Calculations on SrY2CoO5 (space group Immm, #71) (ε_biax = +2.4% in the (001) plane, all other strains zero) with DFT (PBEsol) (remark: doubtful: the k-mesh, or the interpolation on it, may be too coarse) yield a highest spin moment of any atom of 1.787 μ_B.
Calculations on PtGeSeTe (space group P4/mmm, #123) with DFT (PBEsol) yield a bulk modulus B of 96 GPa.
With DFT (PBE), we obtain for Ba2FeTaO6 (space group P4/mmm, #123) (-1% biaxial strain parallel to (001)) (remark: not the ground state) a magnetization M of 0.42 μ_B/atom.
With DFT (PBE), we obtain for lanarkite-type Pb2MoO5 (-1% uniaxial deformation along [010]) a direction-averaged hole mass mh (harmonic mean) of 2.316 m_0, a strain energy of 0.342 meV/atom and an axial stress under uniaxial loading (tensile positive) of -0.507 GPa.